When La4PtNiPd2 (Pmm2, #25) is calculated with optB88-vdW (remark: doubtful: it includes the strain energy of another functional's geometry), the E_mix (ref. La4PtPd3 and La4PtNi3, both Pmm2) is 5.750 meV atom⁻¹.